Crystal & Method & Remark & Hopping barrier along the step's foot [eV] \\
\hline
single ruthenium adatom at a close-packed step of Ta(110) & r2SCAN+rVV10 & this method missed its lab check on barriers; the slab's magnetism may be an artefact & 0.545 \\